Compound  System  Functional  Result
gaseous AlH3(NH3)⁺  doublet, cation of: amminetrihydridoaluminium  ωB97X-D3(BJ)  length of the shortest bond between central Al and ligand H 1.549 Å; maximum centre-to-ligand Al–H distance 1.668 Å; d(Al–N) 1.981 Å; smallest ∠(H–Al–H) 54 °; widest H–Al–H angle 133 °; H-Al-N bond angle (min.) 105 °
gaseous AlH3(SMe2)⁻  doublet, in loosely held pieces, anion of: (dimethyl sulfide)trihydridoaluminium  ωB97X-D3(BJ)  shortest d(Al–H) 1.629 Å; d(Al–S) 2.295 Å
gaseous [AlH2Et]2  -  PBE0-D3(BJ)  shortest centre–ligand Al–H bond length 1.581 Å; longest Al–H distance from central atom to ligand 1.746 Å; Al-C bond distance, center to ligand 1.955 Å; IAO partial charge of the central Al atom 0.76 e; central-atom Al charge from Bader charge analysis 2.26 e; M–M distance, where M is the central atom 2.612 Å
gaseous AlH2(OMe)⁻  doublet, anion of: dihydrido(methoxo)aluminium  ωB97X-D3(BJ)  length of the shortest bond between central Al and ligand H 1.629 Å; maximum centre-to-ligand Al–H distance 1.641 Å; d(Al–O) 1.777 Å; H–Al–H interatomic angle 113 °; H-Al-O bond angle (min.) 108 °; largest angle subtended at Al by H and O 109 °
gaseous AlH3(PMe3)⁺  doublet, in loosely held pieces, cation of: trihydrido(trimethylphosphine)aluminium  ωB97X-D3(BJ)  shortest d(Al–H) 1.582 Å; d(Al–P) 2.412 Å